DFT results

When C9H8AgN5O3S2 (P21) is calculated with r2SCAN+rVV10, the field gradient Vzz (Ag) is -11.3 ×10²¹ V/m² and the field gradient's asymmetry (Ag) is 0.76. We ran r2SCAN+U on Ba2CrO4 (Pnma) and found that its field gradient Vzz (Cr) is 1.28 ×10²¹ V/m², its field gradient's asymmetry (Cr) is 0.08, its quadrupole coupling size (Cr) is 4.63 MHz and its highest NQR line (Cr) is 2.31 MHz. When C8H14N2O9Sr (C2/c) is calculated with r2SCAN+rVV10, the field gradient Vzz (Sr) is 5.01 ×10²¹ V/m², the field gradient's asymmetry (Sr) is 0.75, the quadrupole coupling size (Sr) is 36.9 MHz, the highest NQR line (Sr) is 5.87 MHz, the field gradient Vzz (N) is -8.41 ×10²¹ V/m² and the field gradient's asymmetry (N) is 0.08. We ran r2SCAN+rVV10 on K2GeOS2 (C2/m) and found that its field gradient Vzz (Ge) is 9.81 ×10²¹ V/m², its field gradient's asymmetry (Ge) is 0.51, its quadrupole coupling size (Ge) is 46.5 MHz, its highest NQR line (Ge) is 7.59 MHz, its field gradient Vzz (O) is -9.34 ×10²¹ V/m² and its field gradient's asymmetry (O) is 0.85. We ran DFT-r2SCAN on calcium zinc molybdenum nitride (Ca2ZnMoN4) (Pmn21) and found that its field gradient Vzz (Ca) is -3.18 ×10²¹ V/m², its field gradient's asymmetry (Ca) is 0.21, its quadrupole coupling size (Ca) is 3.14 MHz, its highest NQR line (Ca) is 0.669 MHz, its field gradient Vzz (Zn) is 1.43 ×10²¹ V/m² and its field gradient's asymmetry (Zn) is 0.99. We ran DFT-r2SCAN on SnCuYSe2S (Cmcm) and found that its field gradient Vzz (Sn) is -4.24 ×10²¹ V/m², its field gradient's asymmetry (Sn) is 0.15, its field gradient Vzz (Se) is -4.16 ×10²¹ V/m², its field gradient's asymmetry (Se) is 0.94, its field gradient Vzz (S) is -6.14 ×10²¹ V/m² and its field gradient's asymmetry (S) is 0.62. We ran r2SCAN+rVV10 on calcium indium gallium telluride (Ca2InGaTe5) (Cmc21) and found that its field gradient Vzz (In) is 1.99 ×10²¹ V/m², its field gradient's asymmetry (In) is 0.29, its quadrupole coupling size (In) is 37.2 MHz, its highest NQR line (In) is 6.15 MHz, its field gradient Vzz (Ga) is -1.89 ×10²¹ V/m² and its field gradient's asymmetry (Ga) is 0.65. We ran DFT-r2SCAN on stannite CdCu2GeSe4 (I-42m) and found that its field gradient Vzz (Cu) is -0.64 ×10²¹ V/m², its field gradient's asymmetry (Cu) is 0.00, its quadrupole coupling size (Cu) is 3.39 MHz, its highest NQR line (Cu) is 1.69 MHz, its field gradient Vzz (Cd) is 4.14 ×10²¹ V/m² and its field gradient's asymmetry (Cd) is 0.00.